Calculated properties

BaMg2Pb2 [P4/nmm], electron transport | HSE06 + spin-orbit coupling | S at carrier concentration 1e+21 cm⁻³ and T = 900 K -18 uV/K